Calculated properties

* LiZnCl3 (Cmc21), sheet, 2 layers: HSE06+D3(BJ) E_vac − E_CBM 2.64 eV
* HfPtS3Se, P_Se in a sheet, 16.7% P: PBEsol M_tot per cell 1 μB, maximum site-projected spin moment 0.353 μB
* Ta2Mo (P-3m1), (11-20) surface, 9.1 Å film: HSE06 theoretical VBM–CBM gap 0.00 eV
* cubic Ba4LiO12Ta3 (Im-3m, #229), Vac_Ta (q = 0), 40-atom cell: PBEsol M_tot per cell 5 μB, maximum site-projected spin moment 0.934 μB
* Tl3PO4 (P63), As substituting for P, 1 in 4: HISS theoretical maximum bandgap in the neighbourhood of the Fermi energy 3.828 eV, theoretical energy separation between the highest filled and lowest empty states 3.828 eV
* CaZrSi2O7 (C2), Al substituting for Si, 1 in 6: r2SCAN M_tot per cell 1 μB, maximum site-projected spin moment 0.587 μB
* TaMo, (001) film, about 11 Å thick ({110} on the underlying cubic axes), with Ti for the outermost Ta: HSE06 theoretical VBM–CBM gap 0.00 eV
* Sr2ZnGa2 (C2/m), (010) surface, 7.1 Å film: HSE06 work function Φ 3.31 eV